First-principles data

Compound, Symmetry, System, Theory, Electronic density of states near the Fermi level (within about 0.4 eV) [states/eV per atom]
Nb3S4, P63/m, "Br substituting for S (6-fold site), 12.5% Br", WC, 0.419